Computed values

## slab model of the tetragonal Hf₀.₅Zr₀.₅O₂ (101) surface (P42/nmc, free-standing, 5 cation layers), indices defined for lattice constants 3.6, 3.6, 5.2 Å, hafnium and zirconium occupying alternate planes, double-sided adsorption with 4 H₂O per side in a 45 Å² cell
r2SCAN on r2SCAN+rVV10 geometries results
remark: not checked against measurements; it may have no barrier to the lower form; only metastable
E − E_ref (ref.: bulk monoclinic P21/c with isolated H₂O at 0 K): 23.6 meV per cation

## Pca2_1 ZrO₂ (010) slab in vacuum (4 cation layers), polar c axis, coverage of 2 H₂O per 27 Å² on each face
HSE06 on r2SCAN+rVV10 geometries results
remark: not checked against measurements; it may have no barrier to the lower form; only metastable
E − E_ref (ref.: bulk monoclinic P21/c with isolated H₂O at 0 K): 37.8 meV per cation

## free-standing (-111) slab of monoclinic (P21/c) HfO₂ with 8 cation layers, 4 H₂O adsorbed on each surface per 44 Å² cell
one-shot HSE06 on r2SCAN+rVV10 orbitals and geometries results
remark: not checked against measurements
E − E_ref (ref.: bulk monoclinic P21/c with isolated H₂O at 0 K): -52.0 meV per cation